First-principles data

r²SCAN predicts that an In atom (bonded to 6 O; 2.60 Å from the defect) at interstitial H (charge +1; as a hydroxyl; nearest metals Ga at 2.5 Å, In at 2.5 Å, In at 2.6 Å, In at 2.6 Å and In at 3.1 Å) in amorphous InGaO_x (In/Ga = 3/1) (remark: such values missed their lab check, which had only other elements; a learned potential made the glass) has a C_Q(¹¹⁵In) of -212 MHz and an electric field gradient asymmetry parameter of 0.62.

LAK on r²SCAN geometries gives an In atom (bonded to 5 O at 2.05 to 2.27 Å) in amorphous InZnO_x (In/Zn = 2/1) (sample 8, generated by quenching, no defect introduced) (remark: such values missed their lab check, which had only other elements; a learned potential made the glass) a C_Q(¹¹⁵In) of 180 MHz.

LAK on r²SCAN geometries gives an In atom (with a share of the trapped electrons; neighbours O at 2.12, 2.19 and 2.28 Å; H at 2.18 Å; nearest metal In at 2.87 Å; 2.06 Å from the defect) at an O vacancy holding one H (charge -1; as H on metal; the missing O was bonded to 1 In and 2 Ga; nearest metals Ga at 1.8 Å, In at 2.1 Å, Ga at 2.4 Å, In at 3.0 Å and Ga at 3.6 Å) in amorphous In-Ga oxide (In:Ga = 1:2) (remark: such values missed their lab check, which had only other elements; a learned potential made the glass; it may ionize in a larger cell; metals trap two of the electrons, and in HSE06 such forms are almost never as stable as charge +1) a C_Q(¹¹⁵In) of -340 MHz and an electric field gradient asymmetry parameter of 0.33.

LAK on r²SCAN geometries gives an In atom (bonded to 5 O; 2.07 Å from the defect) at an O vacancy (charge +2; the missing O was bonded to 2 In, 1 Ga and 1 Zn; nearest metals In at 2.1 Å, Ga at 2.2 Å, In at 2.3 Å, Zn at 2.6 Å and In at 3.2 Å) in amorphous multicomponent oxide with In, Ga and Zn cations in a mole ratio of 2:3:1 (remark: such values missed their lab check, which had only other elements; a learned potential made the glass) a C_Q(¹¹⁵In) of -204 MHz.

r²SCAN with semicore states predicts that an In atom (bonded to 5 O at 2.06 to 2.26 Å) in amorphous In-Ga-Zn oxide (In:Ga:Zn = 3:1:1) (defect-free, quenched sample 7) (remark: such values missed their lab check, which had only other elements; a learned potential made the glass; the sign means little, as η is near 1) has a C_Q(¹¹⁵In) of 118 MHz.

r²SCAN predicts that an In atom (bonded to 6 O; 3.84 Å from the defect) at an O vacancy with one H 2.7 Å away (charge -1; as H on metal; the missing O was bonded to 3 In; the metals nearest to the vacant site are Ga at 1.6 Å, In at 2.1 Å, In at 2.1 Å, In at 2.2 Å and In at 3.9 Å) in amorphous multicomponent oxide with In, Ga and Zn cations in a mole ratio of 10:1:1 (remark: such values missed their lab check, which had only other elements; a learned potential made the glass; it may ionize in a larger cell; metals trap two of the electrons, and in HSE06 such forms are almost never as stable as charge +1) has a C_Q(¹¹⁵In) of 174 MHz and an electric field gradient asymmetry parameter of 0.62.

r²SCAN gives an In atom (bonded to 6 O; 3.89 Å from the defect) at an O vacancy holding two H (charge 0; as two H on metals; the missing O was bonded to 2 Ga and 1 Zn; nearest metals Zn at 1.7 Å, Ga at 1.9 Å, Ga at 2.1 Å, Ga at 3.1 Å and Zn at 3.3 Å) in amorphous multicomponent oxide with In, Ga and Zn cations in a mole ratio of 1:2:1 (remark: such values missed their lab check, which had only other elements; a learned potential made the glass; the sign means little, as η is near 1) a C_Q(¹¹⁵In) of 199 MHz and an electric field gradient asymmetry parameter of 0.98.

LAK on r²SCAN geometries gives an In atom (bonded to 6 O at 2.10 to 2.37 Å) in amorphous In-Ga oxide (In:Ga = 1:1) (defect-free, quenched sample 6) (remark: such values missed their lab check, which had only other elements; a learned potential made the glass) a C_Q(¹¹⁵In) of -187 MHz.

HSE06 on r²SCAN geometries predicts that an In atom (bonded to 5 O; 3.66 Å from the defect) at an O vacancy holding one H (charge -1; as H on metal; the missing O was bonded to 2 In and 1 Ga; nearest metals Ga at 1.9 Å, In at 2.2 Å, In at 2.3 Å, In at 3.0 Å and In at 3.6 Å) in amorphous In-Ga oxide (In:Ga = 2:1) (remark: such values missed their lab check, which had only other elements; a learned potential made the glass; it may ionize in a larger cell; metals trap two of the electrons, and in HSE06 such forms are almost never as stable as charge +1; includes a lasting rearrangement of the glass) has a C_Q(¹¹⁵In) of -288 MHz.

LAK on r²SCAN geometries predicts that an In atom (bonded to 6 O at 2.11 to 2.28 Å) in amorphous InZnO_x (In/Zn = 5/1) (sample 6, generated by quenching, no defect introduced) (remark: such values missed their lab check, which had only other elements; a learned potential made the glass) has a C_Q(¹¹⁵In) of 177 MHz.

LAK on r²SCAN geometries gives an In atom (bonded to 5 O; 2.92 Å from the defect) at an O vacancy with one H 3.8 Å away (charge -1; as H on metal; the missing O was bonded to 3 In; the metals nearest to the vacant site are In at 1.8 Å, In at 1.9 Å, In at 2.2 Å, In at 3.5 Å and In at 3.5 Å) in amorphous In₂O₃ (remark: such values missed their lab check, which had only other elements; a learned potential made the glass; it may ionize in a larger cell; metals trap two of the electrons, and in HSE06 such forms are almost never as stable as charge +1) a C_Q(¹¹⁵In) of -240 MHz.

LAK on r²SCAN geometries predicts that an In atom (bonded to 6 O at 2.13 to 2.60 Å) in amorphous InGaO_x (In/Ga = 1/5) (sample 6, generated by quenching, no defect introduced) (remark: such values missed their lab check, which had only other elements; a learned potential made the glass) has a C_Q(¹¹⁵In) of -178 MHz.